DFT results

Within r2SCAN meta-GGA, an O atom (neighbours Ga at 1.87 Å (which has 4 O), Ga at 1.89 Å (3 O), Zn at 2.01 Å (5 O); 3.03 Å from the defect) at an O vacancy holding one H (charge 0; as H on metal; the missing O was bonded to 1 Ga and 3 Zn; nearest metals Zn at 1.7 Å, Zn at 2.0 Å, Ga at 2.2 Å, Zn at 2.7 Å and Ga at 3.3 Å) in amorphous gallium zinc oxide with an atomic Ga:Zn ratio of 1:1 (remark: a learned potential made the glass; this form is never the stable one in HSE06) is found to have a net s spin on the atom (in its PAW sphere) of 0.011 electrons and a net p spin on the atom (in its PAW sphere) of 0.115 electrons.
A Zn atom (neighbours O at 1.95, 1.96 and 1.97 Å; nearest metal Zn at 2.79 Å; 2.14 Å from the defect) at an O vacancy holding one H (charge 0; as H on metal; the missing O was bonded to 1 In and 2 Zn; nearest metals Zn at 1.8 Å, In at 1.9 Å, Zn at 2.1 Å, Zn at 2.5 Å and Zn at 3.2 Å) in low-density amorphous InGaZnO₄ (5.24 g/cm³) was studied in HSE06 on r2SCAN geometries (remark: a learned potential made the glass; this form is never the stable one in HSE06), where its net s spin on the atom (in its PAW sphere) equals 0.008 electrons, its net p spin on the atom (in its PAW sphere) equals 0.017 electrons and its net d spin on the atom (in its PAW sphere) equals 0.010 electrons.
Within HSE06 on r2SCAN geometries, an O atom (neighbours Ga at 1.85 Å (which has 4 O), Zn at 1.89 Å (4 O), Zn at 1.93 Å (3 O); 3.22 Å from the defect) at an O vacancy holding one H (charge 0; as H on metal; the missing O was bonded to 1 Ga and 3 Zn; nearest metals Ga at 1.8 Å, Zn at 2.1 Å, Zn at 2.2 Å, Zn at 3.0 Å and Ga at 3.3 Å) in amorphous gallium zinc oxide with an atomic Ga:Zn ratio of 1:2 (remark: a learned potential made the glass; this form is never the stable one in HSE06) is found to have a net s spin on the atom (in its PAW sphere) of 0.007 electrons and a net p spin on the atom (in its PAW sphere) of 0.044 electrons.
Within LAK on r2SCAN geometries, a Ga atom (neighbours O at 1.80, 1.84, 1.89 and 1.91 Å; nearest metal Ga at 2.88 Å; 3.98 Å from the defect) at interstitial H (charge 0; as H on metal; nearest metals Zn at 1.9 Å, Ga at 1.9 Å, Ga at 2.2 Å, Ga at 2.9 Å and Zn at 2.9 Å) in amorphous Ga-Zn oxide (Ga:Zn = 5:1) (remark: a learned potential made the glass; this form is never the stable one in HSE06) is found to have a net s spin on the atom (in its PAW sphere) of 0.002 electrons, a net p spin on the atom (in its PAW sphere) of 0.005 electrons and a net d spin on the atom (in its PAW sphere) of 0.003 electrons.
An O atom (neighbours In at 2.16 Å (which has 5 O), In at 2.17 Å (4 O), In at 2.31 Å (6 O), In at 2.48 Å (6 O); 2.54 Å from the defect) at an O vacancy (charge +1; the missing O was bonded to 3 In; nearest metals In at 2.0 Å, In at 2.0 Å, In at 2.4 Å, Ga at 3.2 Å and In at 3.5 Å) in amorphous indium gallium oxide with an atomic In:Ga ratio of 1:1 was studied in LAK on r2SCAN geometries (remark: a learned potential made the glass; this form is never the stable one in HSE06), where its net s spin on the atom (in its PAW sphere) equals 0.008 electrons and its net p spin on the atom (in its PAW sphere) equals 0.052 electrons.
Within r2SCAN meta-GGA, an In atom (neighbours O at 2.09, 2.09, 2.13, 2.23 and 2.40 Å; nearest metal Zn at 3.02 Å; 5.68 Å from the defect) at an O vacancy (charge +1; the missing O was bonded to 1 Ga and 2 Zn; nearest metals Zn at 1.8 Å, Ga at 1.8 Å, Ga at 2.8 Å, Zn at 2.9 Å and Zn at 3.4 Å) in a-InGaZnO (In:Ga:Zn = 1:3:6) (remark: a learned potential made the glass; it may ionize in a larger cell; this form is never the stable one in HSE06) is found to have a net s spin on the atom (in its PAW sphere) of 0.002 electrons, a net p spin on the atom (in its PAW sphere) of 0.000 electrons and a net d spin on the atom (in its PAW sphere) of 0.000 electrons.
Within r2SCAN meta-GGA, a Zn atom (neighbours O at 1.93, 1.98, 2.09 and 2.25 Å; nearest metal Zn at 2.87 Å; 1.9 Å from the defect) at an O vacancy (charge +1; the missing O was bonded to 1 In and 2 Zn; nearest metals Zn at 1.9 Å, In at 2.0 Å, Zn at 2.4 Å, Zn at 2.8 Å and In at 3.4 Å) in a-InGaZnO (In:Ga:Zn = 1:1:2) (remark: a learned potential made the glass; this form is never the stable one in HSE06) is found to have a net s spin on the atom (in its PAW sphere) of 0.014 electrons, a net p spin on the atom (in its PAW sphere) of 0.020 electrons and a net d spin on the atom (in its PAW sphere) of 0.015 electrons.
A Zn atom (neighbours O at 1.87, 1.99 and 2.04 Å; nearest metal In at 2.66 Å; 3.06 Å from the defect) at an O vacancy holding one H (charge 0; as H on metal; the missing O was bonded to 3 Zn; nearest metals Zn at 1.6 Å, Zn at 1.7 Å, Zn at 2.8 Å, Zn at 3.1 Å and In at 3.2 Å) in amorphous indium zinc oxide with an atomic In:Zn ratio of 1:2 was studied in HSE06 on r2SCAN geometries (remark: a learned potential made the glass; this form is never the stable one in HSE06), where its net s spin on the atom (in its PAW sphere) equals 0.073 electrons, its net p spin on the atom (in its PAW sphere) equals 0.071 electrons and its net d spin on the atom (in its PAW sphere) equals 0.004 electrons.
Within HSE06 on r2SCAN geometries, a Ga atom (neighbours O at 1.87, 1.88 and 1.90 Å; nearest metal Ga at 2.99 Å; 1.87 Å from the defect) with the most spin in its sphere at an O vacancy (charge +1; the missing O was bonded to 3 Ga; nearest metals Ga at 1.9 Å, Ga at 2.2 Å, Ga at 2.3 Å, Ga at 3.3 Å and Ga at 3.4 Å) in amorphous Ga2O3 (remark: a learned potential made the glass; this form is never the stable one in HSE06) is found to have a net s spin on the atom (in its PAW sphere) of 0.163 electrons, a net p spin on the atom (in its PAW sphere) of 0.125 electrons and a net d spin on the atom (in its PAW sphere) of 0.008 electrons.
Within HSE06 on r2SCAN geometries, a Ga atom (neighbours O at 1.80, 1.85 and 1.88 Å; nearest metal Ga at 2.73 Å; 1.9 Å from the defect) at an O vacancy (charge +1; the missing O was bonded to 2 In and 2 Ga; nearest metals Ga at 1.8 Å, Ga at 1.9 Å, In at 2.2 Å, In at 2.4 Å and Ga at 3.5 Å) in amorphous In-Ga-Zn oxide (In:Ga:Zn = 3:2:1) (remark: a learned potential made the glass; this form is never the stable one in HSE06) is found to have a net s spin on the atom (in its PAW sphere) of 0.027 electrons, a net p spin on the atom (in its PAW sphere) of 0.064 electrons and a net d spin on the atom (in its PAW sphere) of 0.024 electrons.
Within r2SCAN meta-GGA, an In atom (neighbours O at 2.11, 2.14, 2.16, 2.20, 2.26 and 2.28 Å; nearest metal Zn at 2.90 Å; 5.02 Å from the defect) at an O vacancy (charge +1; the missing O was bonded to 1 In, 1 Ga and 1 Zn; nearest metals Zn at 1.7 Å, Ga at 1.9 Å, In at 2.7 Å, Zn at 3.3 Å and Zn at 3.3 Å) in a-InGaZnO (In:Ga:Zn = 5:1:6) (remark: a learned potential made the glass; it may ionize in a larger cell; this form is never the stable one in HSE06) is found to have a net s spin on the atom (in its PAW sphere) of 0.003 electrons, a net p spin on the atom (in its PAW sphere) of 0.003 electrons and a net d spin on the atom (in its PAW sphere) of 0.002 electrons.
A Ga atom (neighbours O at 1.82, 1.83 and 1.88 Å; nearest metal Ga at 2.98 Å; 2.65 Å from the defect) with the most spin in its sphere at an O vacancy holding one H (charge 0; as H on metal; the missing O was bonded to 3 In and 1 Ga; nearest metals In at 2.1 Å, In at 2.4 Å, Ga at 2.6 Å, In at 3.0 Å and In at 3.0 Å) in a-InGaZnO (In:Ga:Zn = 4:1:1) was studied in r2SCAN meta-GGA (remark: a learned potential made the glass; this form is never the stable one in HSE06), where its net s spin on the atom (in its PAW sphere) equals 0.095 electrons, its net p spin on the atom (in its PAW sphere) equals 0.116 electrons and its net d spin on the atom (in its PAW sphere) equals 0.007 electrons.
Within LAK on r2SCAN geometries, an In atom (neighbours O at 2.02, 2.06, 2.08, 2.12 and 2.65 Å; nearest metal Zn at 2.88 Å; 4.08 Å from the defect) at an O vacancy (charge +1; the missing O was bonded to 3 In and 1 Zn; nearest metals Zn at 1.9 Å, In at 2.1 Å, In at 2.6 Å, In at 2.6 Å and In at 3.2 Å) in a-InGaZnO (In:Ga:Zn = 2:1:3) (remark: a learned potential made the glass; it may ionize in a larger cell; this form is never the stable one in HSE06) is found to have a net s spin on the atom (in its PAW sphere) of 0.001 electrons, a net p spin on the atom (in its PAW sphere) of 0.000 electrons and a net d spin on the atom (in its PAW sphere) of 0.000 electrons.
A Ga atom (neighbours O at 1.81, 1.86 and 1.87 Å; nearest metal Ga at 3.12 Å; 1.83 Å from the defect) with the most spin in its sphere at an O vacancy (charge +1; the missing O was bonded to 2 In and 1 Ga; nearest metals Ga at 1.8 Å, In at 2.2 Å, In at 2.6 Å, In at 3.2 Å and In at 3.4 Å) in amorphous indium gallium oxide with an atomic In:Ga ratio of 2:1 was studied in r2SCAN meta-GGA (remark: a learned potential made the glass; it may ionize in a larger cell; this form is never the stable one in HSE06), where its net s spin on the atom (in its PAW sphere) equals 0.069 electrons, its net p spin on the atom (in its PAW sphere) equals 0.082 electrons and its net d spin on the atom (in its PAW sphere) equals 0.012 electrons.
An In atom (neighbours O at 2.05, 2.13, 2.13, 2.13 and 2.20 Å; nearest metal In at 3.24 Å; 4.84 Å from the defect) at an O vacancy (charge +1; the missing O was bonded to 3 In and 1 Zn; nearest metals In at 1.8 Å, In at 2.2 Å, Zn at 2.2 Å, In at 2.8 Å and In at 3.6 Å) in amorphous indium zinc oxide with an atomic In:Zn ratio of 2:1 was studied in LAK on r2SCAN geometries (remark: a learned potential made the glass; it may ionize in a larger cell; this form is never the stable one in HSE06), where its net s spin on the atom (in its PAW sphere) equals 0.003 electrons, its net p spin on the atom (in its PAW sphere) equals 0.002 electrons and its net d spin on the atom (in its PAW sphere) equals 0.001 electrons.
Within LAK on r2SCAN geometries, an In atom (neighbours O at 2.11, 2.11, 2.17, 2.19, 2.26 and 2.57 Å; nearest metal Ga at 3.29 Å; 5.13 Å from the defect) at an O vacancy (charge +1; the missing O was bonded to 1 Ga and 2 Zn; nearest metals Ga at 1.8 Å, Zn at 2.0 Å, Zn at 2.3 Å, Ga at 3.2 Å and Ga at 3.5 Å) in a-InGaZnO (In:Ga:Zn = 1:4:1) (remark: a learned potential made the glass; this form is never the stable one in HSE06) is found to have a net s spin on the atom (in its PAW sphere) of 0.003 electrons, a net p spin on the atom (in its PAW sphere) of 0.002 electrons and a net d spin on the atom (in its PAW sphere) of 0.000 electrons.
Within LAK on r2SCAN geometries, an O atom (neighbours Ga at 1.84 Å (which has 3 O), In at 2.09 Å (5 O), In at 2.27 Å (6 O); 2.98 Å from the defect) at an O vacancy (charge +1; the missing O was bonded to 2 Ga and 1 Zn; nearest metals Ga at 1.8 Å, Ga at 1.9 Å, Zn at 2.1 Å, Ga at 3.2 Å and In at 3.5 Å) in amorphous In-Ga-Zn oxide (In:Ga:Zn = 10:1:1) (remark: a learned potential made the glass; it may ionize in a larger cell; this form is never the stable one in HSE06) is found to have a net s spin on the atom (in its PAW sphere) of 0.005 electrons and a net p spin on the atom (in its PAW sphere) of 0.064 electrons.
An H atom (neighbours Ga at 1.60 Å (which has 3 O), Zn at 1.92 Å (3 O); nearest O at 2.68 and 2.74 Å) at an O vacancy holding two H (charge +1; as two H on metals; the missing O was bonded to 2 Ga and 2 Zn; nearest metals Ga at 2.2 Å, Zn at 2.4 Å, Ga at 2.4 Å, Zn at 2.6 Å and Ga at 3.6 Å) in amorphous Ga-Zn oxide (Ga:Zn = 2:1) was studied in r2SCAN meta-GGA (remark: a learned potential made the glass; this form is never the stable one in HSE06), where its net s spin on the atom (in its PAW sphere) equals 0.000 electrons.
An In atom (neighbours O at 2.04, 2.08, 2.08, 2.24 and 2.25 Å; nearest metal Ga at 3.06 Å; 5.02 Å from the defect) at an O vacancy (charge +1; the missing O was bonded to 3 Ga; nearest metals Ga at 1.7 Å, Ga at 1.8 Å, Ga at 1.9 Å, Zn at 3.5 Å and Zn at 3.5 Å) in a-InGaZnO (In:Ga:Zn = 1:3:2) was studied in HSE06 on r2SCAN geometries (remark: a learned potential made the glass; this form is never the stable one in HSE06), where its net s spin on the atom (in its PAW sphere) equals 0.002 electrons, its net p spin on the atom (in its PAW sphere) equals 0.001 electrons and its net d spin on the atom (in its PAW sphere) equals 0.001 electrons.
An H atom (neighbours Zn at 1.71 Å (which has 4 O), Zn at 1.75 Å (3 O); nearest O at 2.42 and 2.52 Å) at interstitial H (charge 0; as H on metal; nearest metals Zn at 1.7 Å, Zn at 1.7 Å, Zn at 2.4 Å, Ga at 3.0 Å and Ga at 3.3 Å) in amorphous gallium zinc oxide with an atomic Ga:Zn ratio of 1:5 was studied in r2SCAN meta-GGA (remark: a learned potential made the glass; this form is never the stable one in HSE06), where its net s spin on the atom (in its PAW sphere) equals 0.145 electrons.
A Zn atom (neighbours O at 1.92, 1.93 and 2.19 Å; H at 1.63 and 1.68 Å; nearest metal Zn at 2.80 Å; 1.63 Å from the defect) at an O vacancy holding two H (charge +1; as two H on metals; the missing O was bonded to 1 In, 1 Ga and 1 Zn; nearest metals Zn at 1.7 Å, Ga at 2.0 Å, In at 2.3 Å, Ga at 2.8 Å and Zn at 3.6 Å) in a-InGaZnO (In:Ga:Zn = 2:1:1) was studied in LAK on r2SCAN geometries (remark: a learned potential made the glass; the structure isn't a minimum in HSE06; this form is never the stable one in HSE06), where its net s spin on the atom (in its PAW sphere) equals -0.010 electrons, its net p spin on the atom (in its PAW sphere) equals 0.002 electrons and its net d spin on the atom (in its PAW sphere) equals 0.089 electrons.
An H atom (neighbours Ga at 1.62 Å (which has 3 O), In at 2.01 Å (4 O); nearest O at 2.51 and 2.69 Å) at an O vacancy holding one H (charge 0; as H on metal; the missing O was bonded to 1 In, 1 Ga and 1 Zn; nearest metals Ga at 1.8 Å, In at 2.1 Å, Zn at 2.5 Å, Ga at 2.9 Å and Zn at 3.1 Å) in a-InGaZnO (In:Ga:Zn = 1:2:1) was studied in HSE06 on r2SCAN geometries (remark: a learned potential made the glass; it may ionize in a larger cell; this form is never the stable one in HSE06), where its net s spin on the atom (in its PAW sphere) equals 0.011 electrons.
An H atom (neighbours Zn at 1.67 Å (which has 3 O), Zn at 1.70 Å (4 O); nearest O at 2.57 and 2.63 Å) at interstitial H (charge 0; as H on metal; nearest metals Zn at 1.7 Å, Zn at 1.7 Å, Zn at 3.3 Å, Ga at 3.4 Å and In at 3.5 Å) in a-InGaZnO (In:Ga:Zn = 1:1:4) was studied in r2SCAN meta-GGA (remark: a learned potential made the glass; the structure isn't a minimum in HSE06; this form is never the stable one in HSE06), where its net s spin on the atom (in its PAW sphere) equals 0.111 electrons.
Within HSE06 on r2SCAN geometries, a Ga atom (neighbours O at 1.90, 1.92, 1.97 and 2.01 Å; nearest metal Ga at 2.90 Å; 1.92 Å from the defect) with the most spin in its sphere at an O vacancy (charge +1; the missing O was bonded to 3 Ga; nearest metals Ga at 1.7 Å, Ga at 1.9 Å, Ga at 2.2 Å, Ga at 3.4 Å and Ga at 3.5 Å) in amorphous indium gallium oxide with an atomic In:Ga ratio of 1:5 (remark: a learned potential made the glass; this form is never the stable one in HSE06) is found to have a net s spin on the atom (in its PAW sphere) of 0.068 electrons, a net p spin on the atom (in its PAW sphere) of 0.080 electrons and a net d spin on the atom (in its PAW sphere) of 0.014 electrons.